DFT results

r2SCAN+rVV10 run on 2×1-reconstructed clean Si(001), reaction SnH4(g) → SnH3* + H* (dissociative adsorption) at neighbouring atoms of two dimers in one row (bare Si and bare Si), 2.36 nm² supercell (remark: a state with two lone dangling bonds may have a lower, spin-polarized form) finished: bond distance of the new Sn-Si bond in the product state = 2.57 Å, bond distance of the new H-Si bond in the product state = 1.49 Å